DFT results

1. Co2PdGa3 (P4/mmm): DFT (r2SCAN) R at λ = 450 nm 42 %, R at λ = 550 nm 41 %, R at λ = 633 nm 42 %, R at λ = 650 nm 42 %